Compound  Symmetry  Theory  Directionally averaged resistivity–mean free path product [10⁻¹⁶ Ω m²]  ρ0λ within the basal plane [10⁻¹⁶ Ω m²]  c-axis resistivity scaling figure of merit (ρ0λ) [10⁻¹⁶ Ω m²]
IrCo  No. 123  DFT-PBE  4.390  4.214  4.788